Calculated properties

## Bi4Po2O9Br2 (P4mm)
r²SCAN+rVV10 results
calculated least direct gap with spin-orbit coupling: 2.14 eV

## orthorhombic La₄FeSb₂Se₁₀ (#57)
r²SCAN+rVV10 results
distance to the next valence band of its spin: 0.13 eV

## cubic Co₇Si (#225)
r²SCAN results
shear modulus: 85.3 GPa
Young's modulus: 225 GPa
Poisson ratio: 0.32
density: 8.46 g/cm³
hydrostatic bulk modulus: 205 GPa
universal anisotropy index: 2.6

## SrGa2Al6 (P4/mmm)
r²SCAN results
states at the Fermi level per eV per atom of its element (Sr 4d): 0.39
states at the Fermi level per eV per atom of its element (Ga 4s): 0.041
states at the Fermi level per eV per atom of its element (Ga 4p): 0.32
states at the Fermi level per eV per atom of its element (Al 3p): 0.23

## triclinic Ag₂Bi₂S₃Cl₂ (#2)
r²SCAN shifted to the HSE06 gap results
calculated onset above band gap: 0.16 eV
onset of direct absorption at 10 per μm: 3.35 eV
direct absorption at 589 nm: 0.00 per μm
efficiency of an ideal solar cell 0.5 μm thick by direct absorption: 7.4 %

## RuPSe (P21/c)
r²SCAN results
electrons per atom (filled shells, Ru 4d): 7.3
band centre from the valence band top (filled shells, Ru 4d): -2.75 eV
electrons per atom (filled shells, P 3p): 3.3
band centre from the valence band top (filled shells, P 3p): -3.79 eV
electrons per atom (filled shells, Se 4p): 4.1
band centre from the valence band top (filled shells, Se 4p): -4.64 eV

## monoclinic Y₂PtSi₂ (#12)
r²SCAN results
elastic constant (C11): 201 GPa
elastic constant (C12): 81.7 GPa
elastic constant (C13): 62.0 GPa
elastic constant (C22): 203 GPa
elastic constant (C23): 62.1 GPa
elastic constant (C33): 190 GPa

## orthorhombic ZrTiW (#74)
r²SCAN results
elastic constant (C11): 280 GPa
elastic constant (C12): 97.9 GPa
elastic constant (C13): 139 GPa
elastic constant (C22): 208 GPa
elastic constant (C23): 123 GPa
elastic constant (C33): 201 GPa